Calculated properties

orthorhombic Co₂ZrSi₂ in Fmmm was studied in HSE06, where its density of states within about 0.4 eV of the Fermi level equals 0.296 states/eV per atom. monoclinic AgCoS₂ in C2/m was studied in PET-OMat-S+D3(BJ) (machine-learned potential), where its volume equals 16.6 Å³/atom.